alpha-magnesium metal, starting from hexagonal close packing by DFT (PBE) (remark: doubtful) => average vF 9.441 10⁵ m/s
Al2PbSnO6 (space group P4/mmm) by DFT-LDA => computed band gap 0.00 eV